HSE06 ΔSCF on r2SCAN geometries run on a-InGaZnO (In:Ga:Zn = 1:1:4), O atom (of a hydroxyl; neighbours Zn at 1.97 Å (which has 4 O), Zn at 2.08 Å (5 O), Zn at 2.21 Å (5 O); H at 0.976 Å; 0.98 Å from the defect) at interstitial H (charge +1; as a hydroxyl; nearest metals Zn at 2.4 Å, Zn at 2.5 Å, Zn at 2.5 Å, Zn at 2.7 Å and In at 3.2 Å) (remark: a learned potential made the glass; without the cell's charged background, about 0.2 eV higher per unit of positive charge) finished: ΔBE(O 1s) relative to the O mean in the defect-free film = 1.75 eV
PBEsol ΔSCF on HSE06+D3(BJ) geometries run on amorphous HfO2/monolayer WSe2 stack, O atom (bonded to 2 Hf at 1.92 to 2.00 Å with an angle of 102°; 3.3 Å from the defect's centre; 1.4 Å into the amorphous HfO2 from the interface) at an O vacancy with added H (charge +1; 1.9 Å into the amorphous HfO2 from the interface) in a stack (remark: atoms' shifts narrowly missed their lab check; one small model of the interface) finished: O 1s XPS peak shift toward higher binding energy from the average position inside the amorphous HfO2 before the defect is introduced = -0.58 eV, initial-state contribution to the O 1s core-level shift relative to the mean line position inside defect-free amorphous HfO2 = -0.50 eV, O 1s binding energy shift arising from final-state effects, relative to the average line inside the amorphous HfO2 in the absence of the defect = -0.08 eV
HSE06 ΔSCF run on nitrided SiO2 on 4H-SiC(11-20), O atom (bonded to 2 Si at 1.64 Å with an angle of 123°; 5.8 Å from the defect's centre; 3.8 Å into the amorphous SiO2 from the other interface) at interstitial H (charge +1; 3.1 Å into the amorphous SiO2 from the interface) in a stack (remark: atoms' shifts narrowly missed their lab check; one small model of the interface) finished: O 1s core-level shift relative to the same atom in the defect-free structure = 0.47 eV
HSE06 ΔSCF on r2SCAN geometries run on α-aluminium oxide, Y_Al-Zr_Al pair, charge +1, atom: O with 2 Al at 1.87 to 1.88 Å, 1 Zr at 2.12 Å and 1 Y at 2.35 Å, 2.1 Å from the defect (remark: such values missed their lab check) finished: O 1s core-level shift (CLS) referenced to the ideal bulk crystal = 0.12 eV